Calculated properties

With GFN1-xTB (tight binding), we obtain for a neutral germanium self-interstitial (Ge_i) in GeSi3 [No. 160] (under +1% of biaxial strain in the (0001) plane ({111} on the underlying cubic axes), 52-atom cell) a calculated width of the largest electronic gap close to E_F of 0.297 eV and a calculated gap between the highest occupied and lowest unoccupied levels of 0.000 eV.

With PBEsol, we obtain for SnGe5N8 [No. 6] a calculated width of the largest electronic gap close to E_F of 1.532 eV and a calculated gap between the highest occupied and lowest unoccupied levels of 1.532 eV.

Calculations on Sr2Si [Pnma] with PBE yield a calculated width of the largest electronic gap close to E_F of 0.328 eV and a calculated gap between the highest occupied and lowest unoccupied levels of 0.328 eV.

Calculations on a neutral Ge-on-Si antisite in zinc-blende SiGe [F-43m] (32-atom cell) with HSE06 yield a calculated width of the largest electronic gap close to E_F of 1.102 eV and a calculated gap between the highest occupied and lowest unoccupied levels of 1.102 eV. Measurements on Si0.5Ge0.5 (alloy, amorphous) find an optical gap of 1.45 eV (film, hydrogenated a-Si,Ge:H, about 50 at.% Ge, glow discharge, Tauc plot).

Calculations on a neutral missing oxygen atom (V_O) (6-fold site) in hexagonal La2O3 (30-atom cell) with HSE06@PBE yield a calculated width of the largest electronic gap close to E_F of 4.041 eV and a calculated gap between the highest occupied and lowest unoccupied levels of 1.141 eV. In the lab, undoped La2O3 (P-3m1) shows a band gap of 6.0 eV.

With r²SCANh, we obtain for WMoS2Te2 [No. 156] a calculated width of the largest electronic gap close to E_F of 0.940 eV and a calculated gap between the highest occupied and lowest unoccupied levels of 0.940 eV.

Calculations on a neutral aluminum-on-phosphorus antisite (Al_P) (next to 3 Al and 1 Ga) in Al2Ga3P4As [No. 44] (30-atom cell) with rSCAN (remark: doubtful: the moment doesn't fit the electron count, so bands are partly filled on this k-mesh) yield a calculated width of the largest electronic gap close to E_F of 0.660 eV and a calculated gap between the highest occupied and lowest unoccupied levels of 0.000 eV.

With PBEsol, we obtain for Hf substituting for V in GaVC2 [R3m] (1 in 7) a calculated width of the largest electronic gap close to E_F of 0.599 eV and a calculated gap between the highest occupied and lowest unoccupied levels of 0.000 eV.